First-principles data

Calculations on the Rh$_{2}$Si/InP(110) interface with DFT (r2SCAN) yield an interface energy E$_{int}$ of 0.869 J/m².
Calculations on the Pt/AlP(001) interface with DFT (r2SCAN) yield an interface energy E$_{int}$ of -1.91 J/m².